HSE06 hybrid DFT predicts that W on Hf's site in HfO2 (Pca21) (charge +1, spin 1/2, about C1 symmetry, nucleus: O with 1 W at 1.93 Å and 2 Hf at 2.21 to 2.22 Å, 1.93 Å from the atom with the most spin) (remark: the electron may be partly the host's own) has a ¹⁷O A-tensor eigenvalue of smallest magnitude of 8.17 MHz, a ¹⁷O HFC principal value Aii (second largest in magnitude) of 10.4 MHz, a principal component of A(¹⁷O) with the largest absolute value of -19.6 MHz and a core correction A1c to the ¹⁷O Fermi-contact hyperfine coupling of 5.28 MHz.

HSE06 hybrid DFT gives Ga on Al's site next to Zr on Al's site in α-Al2O3 (R-3c) (charge 0, spin 1/2, about C1 symmetry, nucleus: O with 2 Al at 1.82 to 1.86 Å, 1 Ga at 2.07 Å and 1 Zr at 2.19 Å, 2.19 Å from the atom with the most spin) (remark: this charge is never the stable one) a ¹⁷O A-tensor eigenvalue of smallest magnitude of -3.57 MHz, a ¹⁷O HFC principal value Aii (second largest in magnitude) of -3.90 MHz, a principal component of A(¹⁷O) with the largest absolute value of -14.9 MHz and a core correction A1c to the ¹⁷O Fermi-contact hyperfine coupling of 1.81 MHz.

HSE06 hybrid DFT predicts that the aluminum-vacancy pair (Al_Zr–V_O) in ZrHfO4 (Pc) (polar orthorhombic phase, Hf and Zr in alternate (001) planes, charge 0, spin 1/2, on the O site with 2 Hf and 2 Zr at a mean 2.19 Å, about C1 symmetry, nucleus: O with 2 Hf at 2.04 to 2.17 Å and 1 Zr at 2.11 Å, 3.5 Å from the atom with the most spin) has a ¹⁷O A-tensor eigenvalue of smallest magnitude of -3.72 MHz, a ¹⁷O HFC principal value Aii (second largest in magnitude) of -3.80 MHz, a principal component of A(¹⁷O) with the largest absolute value of -10.0 MHz and a core correction A1c to the ¹⁷O Fermi-contact hyperfine coupling of 1.49 MHz.

HSE06 hybrid DFT gives an aluminum substitutional on yttrium in C-type Y2O3 (charge -1, spin 1/2, on the Y site with 6 O at a mean 2.28 Å, about C1 symmetry, nucleus: O with 4 Y at 2.22 to 2.31 Å, 4.2 Å from the atom with the most spin) a ¹⁷O A-tensor eigenvalue of smallest magnitude of -14.0 MHz, a ¹⁷O HFC principal value Aii (second largest in magnitude) of -14.7 MHz, a principal component of A(¹⁷O) with the largest absolute value of -24.9 MHz and a core correction A1c to the ¹⁷O Fermi-contact hyperfine coupling of 2.08 MHz.

HSE06 hybrid DFT gives a selenium substitutional on oxygen in monoclinic Ga2O3 (charge +1, spin 1/2, on the O site with 3 Ga at a mean 1.91 Å, about C1 symmetry, nucleus: O with 4 Ga at 1.88 to 2.14 Å, 2.98 Å from the atom with the most spin) (remark: this charge is never the stable one) a ¹⁷O A-tensor eigenvalue of smallest magnitude of -10.5 MHz, a ¹⁷O HFC principal value Aii (second largest in magnitude) of -10.7 MHz, a principal component of A(¹⁷O) with the largest absolute value of -25.4 MHz and a core correction A1c to the ¹⁷O Fermi-contact hyperfine coupling of 3.77 MHz.

HSE06 hybrid DFT gives a titanium substitutional on hafnium in zircon-type HfSiO4 (charge +1, spin 1/2, about C1 symmetry, nucleus: O with 1 Si at 1.65 Å and 2 Hf at 2.17 to 2.26 Å, 2.41 Å from the atom with the most spin) a ¹⁷O A-tensor eigenvalue of smallest magnitude of 1.95 MHz, a ¹⁷O HFC principal value Aii (second largest in magnitude) of 2.92 MHz, a principal component of A(¹⁷O) with the largest absolute value of -109 MHz and a core correction A1c to the ¹⁷O Fermi-contact hyperfine coupling of 31.1 MHz.

HSE06 hybrid DFT gives a gold substitutional on germanium in argutite (GeO2) (charge 0, spin 1/2, about C2h symmetry, nucleus: O with 2 Ge at 1.87 to 1.92 Å and 1 Au at 1.96 Å, 1.96 Å from the atom with the most spin, mean of 2 alike) a ¹⁷O A-tensor eigenvalue of smallest magnitude of -6.52 MHz, a ¹⁷O HFC principal value Aii (second largest in magnitude) of -6.80 MHz, a principal component of A(¹⁷O) with the largest absolute value of -14.9 MHz and a core correction A1c to the ¹⁷O Fermi-contact hyperfine coupling of 1.60 MHz.

HSE06 hybrid DFT predicts that Al on Si's site next to Zr on Si's site in alpha-quartz SiO2 (P3221) (charge 0, spin 1/2, about C1 symmetry, nucleus: O with 1 Al at 1.80 Å and 1 Zr at 2.03 Å, with the most spin) (remark: HSE06, which gave the structure, may spread the hole too far) has a ¹⁷O A-tensor eigenvalue of smallest magnitude of 62.7 MHz, a ¹⁷O HFC principal value Aii (second largest in magnitude) of 63.7 MHz, a principal component of A(¹⁷O) with the largest absolute value of -256 MHz and a core correction A1c to the ¹⁷O Fermi-contact hyperfine coupling of 90.2 MHz.

HSE06 hybrid DFT gives Sc on Zr's site next to Sc on Zr's site in monoclinic ZrO2 (P21/c) (charge -1, spin 1/2, about C1 symmetry, nucleus: O with 2 Zr at 2.04 to 2.13 Å and 1 Sc at 2.06 Å, 2.84 Å from the atom with the most spin) (remark: this charge is never the stable one) a ¹⁷O A-tensor eigenvalue of smallest magnitude of -0.55 MHz, a ¹⁷O HFC principal value Aii (second largest in magnitude) of -0.84 MHz, a principal component of A(¹⁷O) with the largest absolute value of -17.8 MHz and a core correction A1c to the ¹⁷O Fermi-contact hyperfine coupling of 4.70 MHz.

HSE06 hybrid DFT gives C on O's site in rutile SnO2 (P42/mnm) (charge +3, spin 1/2, about C1 symmetry, nucleus: O with 1 C at 1.38 Å and 2 Sn at 2.25 to 2.29 Å, 1.38 Å from the atom with the most spin) (remark: this charge is never the stable one; a lower, rearranged state exists) a ¹⁷O A-tensor eigenvalue of smallest magnitude of 4.00 MHz, a ¹⁷O HFC principal value Aii (second largest in magnitude) of 4.79 MHz, a principal component of A(¹⁷O) with the largest absolute value of -20.9 MHz and a core correction A1c to the ¹⁷O Fermi-contact hyperfine coupling of 5.36 MHz.

HSE06 hybrid DFT gives the sodium-sulfur pair (Na_Zn–S_O) in B4 ZnO (charge 0, spin 1/2, about C3v symmetry, nucleus: O with 3 Zn at 1.91 to 1.94 Å and 1 Na at 2.13 Å, 3.44 Å from the atom with the most spin, mean of 3 alike) (remark: this charge is never the stable one) a ¹⁷O A-tensor eigenvalue of smallest magnitude of 1.20 MHz, a ¹⁷O HFC principal value Aii (second largest in magnitude) of 1.30 MHz, a principal component of A(¹⁷O) with the largest absolute value of -17.9 MHz and a core correction A1c to the ¹⁷O Fermi-contact hyperfine coupling of 5.46 MHz.